First-principles data

With SevenNet-l3i5 (machine-learned potential), we obtain for a neutral Mg vacancy (next to 1 Ca, 12 Mg and 1 Pd) in CaMg11Pd (C2/m) (52-atom cell, from the pure elements) a defect formation energy of 0.7 eV.
With optB88-vdW, we obtain for Ti7Cu3Al4 (P4mm) (remark: doubtful: it includes the strain energy of another functional's geometry) an energy of formation of -0.3 eV/atom.